Relaxed structures from a DFT study of these cases:
- N on O's site with added H near the interface of amorphous Al2O3 on amorphous InGaZnO4
- N on O's site near the interface of amorphous Al2O3 on amorphous InGaZnO4

They can include metastable forms and reference structures, such as a clean host or a free molecule. Learned potentials proposed many of the starting structures, and made any amorphous part.

A periodic cell (Al52Ga20HIn20NO157Zn20, charge +2), relaxed in r2SCAN:
271
Lattice="11 0 0 0 11 0 0 0 25.6374" pbc="T T T"
N 5.406 6.911 0.115
O 0.251 9.934 0.226
Ga 8.349 3.696 0.282
In 2.444 3.777 0.412
O 7.525 9.418 0.363
Zn 6.879 0.238 0.645
Zn 3.624 0.512 0.698
O 8.963 5.307 1.032
Ga 5.683 5.166 1.088
In 10.943 6.119 1.123
In 3.488 7.602 1.076
O 1.356 7.719 1.096
In 9.42 9.073 1.127
O 5.814 3.226 1.185
O 3.698 5.277 1.459
O 3.086 2.185 1.63
O 9.045 2.629 1.617
O 3.329 9.763 1.572
O 0.412 0.951 1.73
Zn 10.934 2.854 1.695
Zn 1.456 9.718 1.819
O 5.58 0.312 2.124
O 0.893 4.44 2.159
H 3.497 5.158 2.41
O 9.697 7.472 2.537
Ga 5.794 2.061 2.571
O 8.86 10.513 2.595
O 6.402 5.587 2.799
Zn 8.484 5.76 2.919
O 4.445 7.686 2.985
Ga 10.436 0.285 3.143
Ga 2.892 1.996 3.434
In 4.385 9.896 3.429
Zn 8.824 2.813 3.544
O 0.461 9.693 3.499
O 1.184 6.702 3.65
O 7.159 1.915 3.792
O 4.637 2.664 3.897
Ga 1.306 4.846 3.951
Ga 10.83 7.918 3.951
O 2.953 0.31 4.092
Zn 5.152 4.677 4.114
O 9.332 4.522 4.215
O 1.668 2.971 4.344
Zn 3.013 7.088 4.265
In 6.142 7.379 4.315
O 6.193 9.442 4.335
O 3.27 5.133 4.366
In 7.655 10.907 4.406
O 10.079 1.48 4.459
Zn 1.707 10.099 5.01
O 7.995 6.898 5.051
O 3.136 8.799 5.092
Ga 5.747 2.318 5.522
O 6.301 4.105 5.538
Zn 0.116 2.755 5.631
O 10.756 8.042 5.74
O 0.869 4.847 5.833
O 8.97 10.123 5.811
In 8.354 4.975 5.98
O 5.086 6.732 6.048
O 6.695 0.874 6.067
In 2.788 3.94 6.261
O 4.133 2.231 6.521
Zn 0.379 6.467 6.726
In 8.801 8.204 6.703
O 1.019 10.657 6.738
In 3.999 8.243 6.954
In 9.965 0.417 7.092
Zn 2.768 0.833 7.084
O 1.483 2.464 7.136
O 9.718 2.553 7.09
Zn 5.674 5.349 7.398
O 9.507 6.223 7.388
O 4.227 10.331 7.353
O 1.885 7.567 7.568
O 7.463 4.463 7.809
O 7.026 8.745 7.782
Ga 0.937 9.155 7.846
In 6.405 10.793 7.798
O 3.981 4.456 7.893
O 10.205 8.905 8.442
O 8.384 0.367 8.499
In 8.042 2.569 8.543
Ga 4.357 2.694 8.491
O 6.03 1.895 8.621
In 0.253 3.065 8.753
Zn 8.591 5.532 9.034
O 3.308 1.143 9.07
O 4.24 8.266 9.076
O 10.892 0.993 9.24
O 5.92 6.061 9.281
O 1.98 9.693 9.339
Ga 3.884 10.158 9.262
O 9.478 3.837 9.641
Zn 2.288 7.521 9.569
In 6.341 8.105 9.662
O 5.664 10.405 9.911
Zn 1.599 0.5 9.959
O 1.664 3.913 9.987
Ga 10.015 7.958 10.066
O 8.342 7.096 10.201
O 4.503 3.4 10.335
Ga 4.718 5.258 10.389
O 0.492 6.934 10.359
In 9.338 0.237 10.473
Zn 5.979 1.411 10.55
O 7.907 1.788 10.671
O 3.203 6.358 10.788
Ga 2.847 3 11.152
O 9.762 9.375 11.268
O 2.09 1.391 11.56
In 1.209 5.341 11.604
In 9.153 3.08 11.703
O 3.432 9.345 11.77
O 5.43 5.907 12.045
Zn 7.521 6.391 11.979
Ga 4.238 7.495 11.971
O 5.94 8.437 11.968
O 5.167 1.237 12.258
O 10.985 3.667 12.288
Zn 5.077 10.32 12.274
O 10.075 1.027 12.407
O 2.816 4.174 12.544
O 8.122 4.679 12.463
Ga 0.87 1.268 12.901
Ga 9.819 8.952 13.077
O 8.323 7.794 13.246
Ga 2.305 9.136 13.249
Zn 4.336 4.852 13.434
O 0.556 8.296 13.384
O 3.243 7.379 13.487
O 0.581 5.629 13.632
Ga 5.957 2.025 13.674
O 7.825 2.213 13.742
Ga 6.702 8.469 13.791
O 1.504 10.771 13.791
O 5.88 3.828 14.016
O 6.278 10.227 14.045
Al 0.049 4.013 14.087
Al 7.728 4.106 14.082
O 0.739 2.361 14.34
O 9.522 10.022 14.544
Al 0.651 7.015 14.624
In 9.329 1.134 14.781
O 9.408 3.843 14.861
O 7.444 5.617 15.064
O 3.088 9.275 15.066
O 5.721 7.643 15.225
O 4.111 5.72 15.314
Al 3.625 7.546 15.299
O 5.339 1.475 15.37
Al 1.898 10.484 15.53
O 10.208 7.295 15.586
O 1.966 6.803 15.736
Al 6.2 10.957 15.655
O 3.046 3.399 15.754
Al 5.801 5.745 15.831
O 0.67 4.266 15.984
Al 2.444 5.062 16.038
Al 8.654 6.535 16.025
Al 9.819 9.038 16.028
Al 1.373 2.518 16.052
O 7.843 0.347 16.216
O 2.218 1 16.273
O 8.175 8.293 16.323
O 0.464 9.717 16.328
Al 4.588 2.794 16.367
O 10.5 1.901 16.527
Al 9.788 3.607 16.676
O 5.715 4.148 16.773
O 5.535 9.792 16.791
Al 6.508 8.256 16.922
O 8.056 2.871 17.242
O 8.937 5.202 17.2
O 3.949 7.702 17.268
O 6.634 6.429 17.379
Al 7.256 4.391 17.611
O 2.735 10.21 17.738
Al 7.897 1.206 17.761
O 2.503 5.224 17.815
Al 4.183 9.346 17.826
O 4.27 1.974 17.89
O 1.535 2.605 18.031
Al 0.988 9.623 18.035
Al 2.624 1.078 18.107
Al 2.712 6.898 18.288
O 10.332 3.564 18.492
O 1.361 7.984 18.536
O 10.178 9.136 18.517
O 6.472 0.607 18.638
Al 10.876 1.822 18.618
Al 1.183 4.319 18.664
O 6.738 8.547 18.707
O 0.849 0.225 18.828
O 9.303 0.87 18.768
O 0.157 5.772 18.966
Al 7.213 6.838 19.135
Al 9.465 5.089 19.192
O 7.453 4.792 19.331
O 8.951 6.874 19.304
Al 10.695 7.486 19.255
Al 5.09 1.591 19.433
O 4.557 9.402 19.631
Al 9.491 10.342 19.626
Al 6.385 10.039 19.75
O 3.316 0.959 19.877
O 3.461 6.773 19.899
O 1.971 4.238 20.343
O 0.466 1.946 20.436
O 5.906 2.903 20.447
O 5.965 6.458 20.363
O 7.994 10.205 20.475
Al 0.986 0.22 20.702
Al 4.842 7.822 20.694
Al 6.166 4.703 20.771
O 5.566 0.433 20.868
O 9.728 4.746 20.93
O 2.111 9.761 20.888
Al 3.765 10.56 20.901
O 0.058 7.539 20.998
Al 2.952 5.545 21.059
O 10.449 10.397 21.067
Al 1.33 3.014 21.467
O 6.176 8.846 21.482
Al 6.574 1.747 21.762
O 4.399 4.76 21.796
Al 0.016 5.815 21.765
Al 1.623 8.18 21.767
O 1.768 6.303 22.12
O 3.663 8.067 22.054
Al 7.602 9.662 22.096
O 8.233 2.391 22.203
O 7.171 4.911 22.314
Al 8.866 4.194 22.371
O 1.015 0.485 22.526
O 2.712 2.478 22.53
O 0.423 3.983 22.598
O 3.867 10.912 22.731
Al 4.136 3.424 22.935
Al 10.602 10.276 22.851
O 7.052 0.177 22.989
O 9.04 9.113 22.982
O 5.593 2.429 23.108
O 9.792 5.949 23.096
Al 2.481 0.854 23.311
O 0.719 8.866 23.264
Al 9.313 7.5 23.727
Al 4.12 8.079 23.7
Al 5.382 10.919 23.662
Al 8.635 1.663 23.806
Al 6.673 5.723 23.787
O 7.599 7.186 24.15
O 9.989 0.547 24.153
O 9.298 3.522 24.169
O 5.413 9.21 24.217
Al 0.067 3.952 24.285
O 5.075 6.558 24.253
O 4.088 3.593 24.706
O 2.778 8.169 24.752
O 2.164 0.572 24.983
Al 5.733 2.666 25.003
Al 0.988 8.435 25.005
O 5.173 0.863 25.143
O 6.73 4.498 25.056
Al 6.591 8.261 25.137
O 7.497 1.919 25.174
O 1.003 5.144 25.173
O 10.232 7.689 25.234
O 0.57 2.601 25.339
Al 0.437 0.756 25.489

A periodic cell (Al52Ga20HIn20NO157Zn20), relaxed in r2SCAN:
271
Lattice="11 0 0 0 11 0 0 0 25.6374" pbc="T T T"
O 7.583 9.489 0.235
O 0.298 9.932 0.243
Ga 8.287 3.762 0.27
In 2.478 3.814 0.4
N 5.579 7.043 0.462
Zn 6.897 0.253 0.635
Zn 3.588 0.543 0.664
In 3.653 7.636 1.01
Ga 5.738 5.324 1.118
O 8.972 5.336 1.052
In 10.971 6.164 1.147
O 1.454 7.719 1.092
In 9.418 9.101 1.064
O 5.876 3.314 1.183
O 3.704 5.26 1.468
O 3.105 2.2 1.632
O 9.013 2.686 1.623
Zn 10.904 2.907 1.647
O 3.358 9.83 1.582
O 0.376 1.001 1.737
Zn 1.484 9.622 1.83
O 0.883 4.462 2.177
O 5.786 0.326 2.284
H 3.477 5.184 2.41
O 9.677 7.525 2.527
Ga 5.837 2.139 2.558
O 8.848 10.554 2.55
O 6.419 5.547 2.94
Zn 8.476 5.777 2.926
Ga 10.419 0.3 3.132
O 4.334 7.705 3.094
Ga 2.889 2.02 3.432
Zn 8.861 2.849 3.549
O 0.449 9.716 3.495
In 4.333 9.892 3.463
O 1.094 6.713 3.677
O 7.169 2.04 3.844
O 4.637 2.683 3.892
Ga 1.287 4.863 3.963
Ga 10.766 7.965 3.966
O 2.944 0.348 4.135
Zn 5.105 4.682 4.135
In 7.492 10.913 4.228
O 9.365 4.547 4.252
Zn 2.906 7.129 4.271
In 6.09 7.348 4.298
O 1.665 2.993 4.354
O 3.233 5.166 4.434
O 6.096 9.413 4.424
O 10.108 1.45 4.532
Zn 1.653 10.163 5.025
O 7.963 6.914 5.072
O 3.023 8.83 5.147
Ga 5.754 2.347 5.516
Zn 0.132 2.871 5.648
O 6.248 4.146 5.608
O 8.838 10.081 5.634
O 10.72 8.095 5.76
O 0.868 4.881 5.865
O 6.679 0.872 6.018
In 8.325 4.995 5.988
O 5.074 6.766 6.097
In 2.803 3.99 6.292
O 4.142 2.27 6.539
In 9.83 0.507 6.727
Zn 0.351 6.511 6.737
In 8.754 8.226 6.681
O 0.908 10.724 6.732
In 3.951 8.268 6.949
Zn 2.753 0.878 7.078
O 9.723 2.62 7.061
O 1.501 2.503 7.151
O 4.207 10.368 7.33
Zn 5.668 5.367 7.401
O 9.485 6.247 7.395
O 1.824 7.627 7.594
O 7.463 4.466 7.837
O 7.036 8.78 7.815
In 6.417 10.812 7.758
Ga 0.866 9.229 7.853
O 3.98 4.477 7.95
O 8.455 0.407 8.37
In 8.07 2.573 8.538
Ga 4.377 2.706 8.506
O 10.158 8.91 8.472
O 6.051 1.898 8.624
In 0.267 3.06 8.772
Zn 8.597 5.532 9.041
O 3.317 1.161 9.083
O 4.22 8.304 9.071
Ga 3.884 10.197 9.225
O 5.905 6.09 9.283
O 1.966 9.732 9.328
O 10.944 1.073 9.387
Zn 2.264 7.572 9.575
O 9.485 3.835 9.652
In 6.32 8.127 9.67
O 5.672 10.418 9.881
Zn 1.635 0.513 10.03
O 1.687 3.909 10.006
Ga 9.997 7.939 10.066
O 8.327 7.085 10.215
In 9.375 0.194 10.387
O 4.519 3.406 10.355
Ga 4.697 5.27 10.371
O 0.483 6.935 10.375
Zn 6.007 1.378 10.55
O 7.946 1.719 10.648
O 3.194 6.385 10.776
Ga 2.865 3.001 11.18
O 9.762 9.368 11.266
O 2.154 1.383 11.636
In 1.209 5.338 11.601
In 9.177 3.02 11.705
O 3.403 9.349 11.8
O 5.428 5.918 12.034
Zn 7.513 6.353 11.971
Ga 4.225 7.503 11.97
O 5.916 8.459 11.959
O 5.178 1.235 12.254
O 10.994 3.655 12.28
Zn 5.04 10.326 12.306
O 8.123 4.633 12.432
O 10.088 1.01 12.477
O 2.83 4.205 12.547
Ga 0.894 1.243 12.947
Ga 9.813 8.937 13.071
O 8.309 7.786 13.219
Ga 2.296 9.124 13.291
Zn 4.348 4.876 13.441
O 0.551 8.278 13.394
O 3.253 7.359 13.497
O 0.566 5.619 13.624
Ga 5.942 2.024 13.686
O 7.808 2.193 13.735
Ga 6.692 8.46 13.779
O 1.504 10.751 13.858
O 5.884 3.829 14.006
O 6.259 10.217 14.046
Al 0.07 3.995 14.081
Al 7.74 4.086 14.064
O 0.847 2.402 14.333
O 9.523 9.992 14.541
Al 0.645 6.991 14.631
In 9.314 1.104 14.766
O 9.423 3.801 14.835
O 7.457 5.606 15.03
O 3.098 9.248 15.082
O 5.729 7.627 15.214
O 4.128 5.705 15.332
Al 3.637 7.523 15.316
O 5.332 1.466 15.382
O 10.2 7.264 15.586
Al 1.924 10.452 15.609
O 1.972 6.779 15.724
Al 6.186 10.938 15.663
O 3.065 3.397 15.792
Al 5.824 5.721 15.829
O 0.676 4.259 16.003
Al 8.636 6.516 16.042
Al 9.828 9.011 16.016
Al 1.397 2.509 16.064
Al 2.455 5.054 16.066
O 7.836 0.314 16.204
O 2.244 0.995 16.296
O 8.184 8.288 16.314
Al 4.59 2.771 16.413
O 0.459 9.687 16.363
O 10.516 1.878 16.487
Al 9.795 3.578 16.662
O 5.736 4.125 16.774
O 5.52 9.761 16.779
Al 6.521 8.249 16.924
O 8.062 2.811 17.217
O 8.927 5.155 17.169
O 6.67 6.421 17.349
O 3.959 7.668 17.283
Al 7.28 4.329 17.613
O 2.729 10.167 17.704
Al 7.886 1.154 17.765
O 2.517 5.218 17.841
O 4.278 1.947 17.93
Al 4.19 9.316 17.851
O 1.535 2.599 18.038
Al 2.626 1.05 18.145
Al 0.988 9.594 18.081
Al 2.744 6.881 18.343
O 10.311 3.528 18.483
O 1.376 7.948 18.543
O 6.47 0.535 18.629
Al 10.873 1.802 18.617
Al 1.158 4.314 18.648
O 10.2 9.111 18.575
O 6.776 8.53 18.693
O 0.864 0.233 18.808
O 9.31 0.827 18.75
O 0.118 5.754 18.88
Al 7.214 6.815 19.129
Al 9.457 5.057 19.216
O 7.489 4.742 19.316
O 8.949 6.846 19.315
Al 10.702 7.448 19.267
Al 5.103 1.502 19.473
O 4.566 9.337 19.625
Al 9.47 10.317 19.653
Al 6.378 9.972 19.795
O 3.336 0.864 19.893
O 3.46 6.756 19.964
O 1.873 4.264 20.344
O 5.95 6.389 20.294
O 0.445 1.945 20.43
O 6 2.804 20.421
O 7.989 10.197 20.512
Al 0.963 0.229 20.702
Al 6.158 4.631 20.759
Al 4.869 7.743 20.793
O 2.011 9.764 20.802
O 5.579 0.355 20.883
O 9.777 4.724 20.948
O 0.106 7.478 20.999
Al 3.727 10.405 20.96
Al 2.958 5.483 21.064
O 10.427 10.417 21.084
O 6.227 8.78 21.447
Al 1.302 3.011 21.472
O 4.375 4.537 21.579
Al 6.603 1.672 21.785
Al 0.073 5.792 21.818
Al 1.654 8.2 21.76
O 3.614 8.397 21.97
Al 7.599 9.629 22.14
O 8.263 2.354 22.226
O 1.851 6.318 22.158
O 7.189 4.881 22.261
Al 8.847 4.196 22.372
O 1.004 0.492 22.522
O 2.689 2.475 22.506
O 0.47 4.006 22.633
O 3.864 10.963 22.755
Al 4.148 3.378 22.889
Al 10.604 10.266 22.863
O 7.023 0.139 23.008
O 9.069 9.096 22.993
O 5.607 2.403 23.102
O 9.827 5.943 23.119
O 5.051 6.529 23.232
Al 2.469 0.872 23.302
O 0.751 8.884 23.257
Al 4.181 7.975 23.59
Al 6.543 5.8 23.671
Al 5.362 10.887 23.716
Al 8.679 1.703 23.844
Al 9.291 7.474 23.761
O 10.006 0.551 24.188
O 9.31 3.534 24.177
O 7.592 7.177 24.157
O 5.402 9.178 24.222
Al 0.064 3.987 24.308
O 4.071 3.564 24.664
O 2.831 8.108 24.685
O 2.149 0.598 24.974
Al 5.755 2.734 24.983
O 6.7 4.525 24.962
Al 1.063 8.418 24.984
O 5.192 0.877 25.198
O 7.506 1.951 25.175
O 1.004 5.167 25.2
O 10.283 7.687 25.233
Al 6.567 8.22 25.2
O 0.577 2.623 25.346
Al 0.437 0.765 25.507

A periodic cell (Al52Ga20HIn20NO157Zn20, charge +6), relaxed in r2SCAN:
271
Lattice="11 0 0 0 11 0 0 0 25.6374" pbc="T T T"
O 0.03 2.652 0.111
O 0.256 9.999 0.136
In 2.319 3.718 0.239
O 7.49 9.13 0.268
Ga 9.214 2.98 0.543
Zn 3.625 0.776 0.712
O 3.715 5.867 0.845
In 3.602 8.295 0.759
Zn 6.418 10.564 0.875
In 10.889 6.058 1.005
In 9.4 9.044 1.045
O 8.953 4.786 1.143
O 1.495 7.859 1.127
Ga 7.057 4.799 1.211
O 6.187 3.144 1.35
O 3.048 2.378 1.695
O 0.64 0.796 1.826
O 3.417 10.084 1.825
Zn 1.476 9.969 1.87
N 4.162 5.852 1.981
O 1.042 4.686 2.093
O 9.473 2.199 2.233
Zn 0.422 2.769 2.22
O 5.853 0.269 2.516
O 4.357 7.042 2.463
O 9.793 7.311 2.521
H 1.582 7.221 2.617
O 8.854 10.377 2.554
Ga 6.1 2.045 2.76
O 6.752 5.572 2.903
Ga 10.303 0.406 3.065
Zn 8.746 5.819 3.39
Ga 2.961 2.096 3.516
O 0.389 9.714 3.494
O 1.411 6.943 3.574
O 6.161 9.005 3.746
O 4.731 2.62 3.885
Ga 1.51 4.939 3.878
Ga 10.815 8.011 3.939
In 4.471 10.247 3.937
Zn 8.91 2.734 3.993
O 1.44 3.015 4.027
Zn 5.228 4.535 4.047
O 7.269 1.879 4.193
In 7.485 10.639 4.21
O 2.845 0.477 4.329
O 9.598 4.431 4.445
O 3.355 5.08 4.46
In 6.31 7.172 4.492
Zn 3.256 6.992 4.617
O 10.224 1.27 4.704
O 3.23 8.818 5.006
Zn 1.635 10.053 4.971
O 8.14 6.724 5.207
O 5.843 0.244 5.51
Zn 0.111 2.972 5.574
O 6.283 4.087 5.621
Ga 5.705 2.197 5.709
O 1.03 5.066 5.713
O 10.73 8.017 5.713
O 8.693 10.044 5.779
O 4.946 6.75 6.021
In 8.526 4.78 6.225
O 3.925 2.321 6.415
In 2.781 4.112 6.433
O 0.963 10.658 6.686
In 9.912 0.512 6.751
Zn 0.408 6.528 6.813
In 8.831 8.17 6.806
O 9.554 2.765 6.924
Zn 2.649 0.885 6.973
O 1.372 2.621 7.055
In 3.979 8.276 7.086
O 4.062 10.336 7.347
Zn 5.713 5.291 7.38
O 9.614 6.178 7.515
O 1.9 7.655 7.576
In 6.355 10.73 7.586
O 6.085 1.953 7.726
O 6.951 8.682 7.753
Ga 0.912 9.248 7.893
O 4.034 4.452 8.014
O 7.452 4.497 7.971
O 8.354 0.393 8.223
Ga 4.406 2.619 8.393
O 10.186 8.868 8.444
In 8.009 2.548 8.504
In 0.251 3.067 8.765
O 10.857 0.982 9.007
O 3.253 1.21 8.995
Zn 8.658 5.476 9.165
O 5.832 6.128 9.192
O 4.245 8.379 9.186
Ga 3.846 10.269 9.272
O 1.933 9.733 9.381
Zn 2.257 7.584 9.644
O 9.505 3.753 9.672
In 6.345 8.092 9.698
O 5.65 10.671 9.71
Zn 1.492 0.545 9.927
O 1.744 3.832 9.959
Ga 10.021 7.878 10.065
In 9.301 0.155 10.202
O 8.323 7.061 10.215
O 4.689 3.241 10.253
Ga 4.718 5.204 10.293
O 0.498 6.855 10.34
O 7.801 1.746 10.494
Zn 5.943 1.362 10.691
O 3.206 6.307 10.731
Ga 2.966 2.881 11.082
O 9.695 9.346 11.156
O 2.11 1.332 11.523
In 1.254 5.215 11.575
In 9.136 2.929 11.69
O 3.384 9.354 11.744
Ga 4.221 7.48 11.903
O 5.883 8.492 11.911
O 10.064 0.965 12.03
O 5.455 5.892 11.956
Zn 7.529 6.316 11.993
O 0.052 3.443 12.313
O 5.062 1.231 12.357
O 2.912 4.09 12.448
O 8.201 4.608 12.439
Zn 4.906 10.326 12.475
Ga 0.761 1.308 12.77
Ga 9.755 8.976 12.962
O 8.276 7.789 13.191
Ga 2.206 9.116 13.174
O 0.475 8.253 13.292
Zn 4.381 4.838 13.364
O 3.203 7.36 13.407
O 0.501 5.528 13.542
Ga 5.949 2.004 13.73
O 7.842 2.137 13.694
Ga 6.66 8.46 13.741
O 1.382 10.758 13.682
O 5.907 3.812 13.979
Al 10.977 3.915 14.088
Al 7.726 4.075 14.054
O 6.225 10.212 14.069
O 0.42 2.118 14.408
O 9.459 10.054 14.426
Al 0.585 6.946 14.502
In 9.341 1.149 14.874
O 9.342 3.79 14.895
O 7.408 5.589 15.041
O 2.949 9.246 15.018
O 4.059 5.671 15.246
Al 3.546 7.514 15.216
O 5.67 7.622 15.176
O 5.345 1.473 15.433
Al 1.74 10.47 15.419
O 10.163 7.258 15.488
O 1.898 6.736 15.628
Al 6.207 10.954 15.678
O 2.982 3.307 15.752
Al 5.745 5.71 15.786
O 0.631 4.177 15.872
Al 2.381 4.989 15.94
Al 9.751 9.011 15.851
Al 8.628 6.505 15.977
Al 1.293 2.434 16.093
O 8.143 8.27 16.242
O 7.846 0.34 16.27
O 2.122 0.903 16.295
O 0.327 9.734 16.314
Al 4.514 2.737 16.437
O 10.423 1.892 16.688
Al 9.729 3.603 16.706
O 5.638 4.124 16.774
O 5.51 9.78 16.782
Al 6.486 8.238 16.856
O 8.91 5.201 17.199
O 3.851 7.694 17.183
O 8.024 2.898 17.308
O 6.57 6.425 17.354
Al 7.175 4.406 17.613
O 2.319 5.219 17.71
Al 4.115 9.335 17.736
Al 7.896 1.234 17.805
O 2.649 10.141 17.843
O 4.169 1.89 17.959
O 1.497 2.566 18.042
Al 0.863 9.636 18.031
Al 2.57 6.886 18.128
Al 2.536 0.99 18.157
O 1.189 7.92 18.414
O 10.356 3.641 18.52
O 6.813 8.577 18.638
O 6.439 0.67 18.661
Al 10.824 1.823 18.664
Al 1.214 4.259 18.723
O 10.128 9.211 18.665
O 0.808 0.241 18.864
O 9.217 0.894 18.929
O 8.956 6.832 19.149
Al 7.207 6.854 19.082
Al 9.432 5.077 19.212
Al 10.601 7.544 19.248
O 7.316 4.834 19.339
Al 4.96 1.553 19.533
O 0.249 5.732 19.455
O 4.653 9.371 19.551
Al 6.405 10.121 19.565
O 3.436 6.694 19.707
Al 9.402 10.351 19.783
O 3.279 0.811 20.026
O 2.25 4.125 20.209
O 6.007 6.633 20.414
Al 4.656 7.74 20.381
O 0.509 1.992 20.481
O 5.733 2.901 20.517
O 7.856 9.952 20.61
Al 1.026 0.255 20.73
Al 6.048 4.759 20.784
O 5.6 0.318 20.949
O 2.038 9.685 20.907
O 9.54 4.84 20.968
Al 2.943 5.547 20.974
O 10.766 7.699 20.999
Al 3.786 10.34 21.077
O 10.391 10.568 21.186
Al 1.528 3.032 21.398
Al 0.044 5.871 21.417
Al 1.277 8.287 21.719
Al 6.477 1.775 21.81
O 4.377 4.869 21.832
O 1.824 6.588 21.824
O 8.182 2.334 21.944
O 4.112 8.502 21.856
Al 8.625 4.023 22.145
O 0.753 4.276 22.311
O 7.074 4.904 22.285
Al 7.73 9.965 22.358
O 2.83 2.513 22.53
O 1.165 0.438 22.569
Al 10.646 10.421 22.95
Al 4.203 3.509 23.018
O 3.961 10.916 22.96
O 10.279 6.152 23.099
O 6.313 9.268 23.099
O 7.207 0.506 23.151
O 5.691 2.574 23.222
O 9.111 9.289 23.171
O 0.558 8.853 23.289
Al 2.58 0.953 23.364
Al 8.669 1.778 23.65
Al 4.23 8.253 23.574
O 9.438 3.612 23.697
Al 9.527 7.613 23.656
Al 10.898 4.619 23.769
Al 6.674 5.789 23.759
Al 5.528 10.832 23.852
O 10.052 0.708 24.12
O 5.378 6.974 24.072
O 7.871 7.066 24.099
O 2.721 8.206 24.493
Al 6.637 8.295 24.574
O 4.068 3.53 24.795
Al 0.996 8.478 25.006
O 2.122 1.022 25.053
Al 5.963 2.779 25.103
O 6.558 4.652 25.082
O 0.956 5.096 25.082
O 5.032 9.267 25.059
O 7.843 2.202 25.189
O 5.394 0.912 25.332
O 10.302 7.643 25.314
Al 0.367 0.862 25.539
